DFT results

clean (0001)-oriented α-Al$_2$O$_3$ surface, B atom (bonded to 3 C, and to O of the surface) of intact adsorbed BMe3, coverage 0.73 per nm²; HSE06 ΔSCF on r2SCAN+rVV10 geometries (remark: its lab check passed, but had no case like this); B 1s BE (vs. E$_{vac}$ of the adsorbate-free surface, one-point calibration to experiment): 194.98 eV
adsorbate-free Al (111) facet, B atom (in B2H5; bonded to 3 H and B, and to Al of the surface) of the adsorbed product of the step B2H6 → H* + B2H5* (B2H6 dissociates at its B-H bond), coverage 0.91 per nm²; PBEsol ΔSCF on r2SCAN+rVV10 geometries (remark: its lab check passed, but had no case like this; the product may have lower forms); E$_B$(B 1s) (E$_F$ = 0, calibrated to one experimental line): 189.40 eV